Computed values

We ran MACE-MPA-0 (machine-learned potential) on PtCu5Sn6 (C2/m, #12) (+3% (001) biaxial strain) and found that its energy relative to the unstrained cell is 11.44 meV/atom and its mean in-plane stress, positive in tension is 2.956 GPa. When KNbO3 (Amm2) (-2.25% biaxial strain in the (100) plane, other dimensions held) is calculated with PBEsol, the energy relative to the unstrained cell is 15.26 meV/atom and the mean in-plane stress, positive in tension is -8.698 GPa. When Ge9Si (R3m, #160) (+2% strain applied along the [11-20] axis) is calculated with MACE-MPA-0 (machine-learned potential), the energy relative to the unstrained cell is 3.123 meV/atom and the uniaxial stress, positive in tension is 2.139 GPa. When Pb2ZrTiO6 (I4mm, #107) (-2.4% (001) biaxial strain) is calculated with r2SCAN, the energy relative to the unstrained cell is 8.542 meV/atom.